With one-shot HSE06 on r2SCAN+rVV10 orbitals and geometries, we obtain for a free-standing (111) slab of polar orthorhombic (Pca21) ZrO2 with 5 cation layers (P ∥ c, OH⁻(ads) on the P+ face and H⁺(ads) on the P− face, 2 of each per 46 Å² cell) (remark: not checked against measurements; sensitive to the arrangement of H) a ΔIP vs. bare film (bulk VBM reference, mean of both surfaces) of -1.69 eV.
Calculations on a free-standing (110) slab of polar orthorhombic (Pca21) Hf0.5Zr0.5O2 with 8 cation layers (P ∥ c, alternating Hf/Zr planes, 2 H2O(ads)/37 Å² on each face) with one-shot HSE06 on r2SCAN+rVV10 orbitals and geometries (remark: not checked against measurements; sensitive to the arrangement of H) yield a ΔIP vs. bare film (bulk VBM reference, mean of both surfaces) of 0.59 eV.
With one-shot HSE06 on r2SCAN+rVV10 orbitals and geometries, we obtain for a free-standing (110) slab of polar orthorhombic (Pca21) HfO2 with 8 cation layers (c-axis polarization, 3 NH3 added to each side of the slab, in-plane cell area 36 Å²) (remark: not checked against measurements; some molecules are loosely bound and turn easily; sensitive to the arrangement of H) a ΔIP vs. bare film (bulk VBM reference, mean of both surfaces) of -0.81 eV.